Task: estimate the LAK on r2SCAN geometries result for an O atom (bonded to 1 In, 1 Ga and 2 Zn; 3.08 Å from the defect) at an O vacancy (charge +2; the missing O was bonded to 2 In and 2 Zn; nearest metals Zn at 2.0 Å, In at 2.2 Å, In at 2.5 Å, Zn at 2.6 Å and Ga at 3.1 Å) in InGaZnO4 in the amorphous phase (remark: such values missed their lab check; a learned potential made the glass; includes a lasting rearrangement of the glass).
Answer: NQCC C_Q for ¹⁷O 2.55 MHz